Within DFT-r2SCAN, a neutral antimony-site vacancy (VSb) in InGa3As3Sb (space group R3m, #160) (cell size N_atoms = 32) is found to have an average outward displacement of the defect's nearest neighbors of -0.295 Å and a maximum host-atom displacement Δr_max of 0.548 Å. Carbon substituting for boron (CB) in Ba2AgB2O6 (space group C2/m, #12) (1-in-6 replacement) was studied in HISS (remark: doubtful: the average over energy may be far from the value at the Fermi level itself, and can even change the other way), where its electronic density of states near the Fermi level (within about 0.4 eV) equals 0.090 states/eV per atom.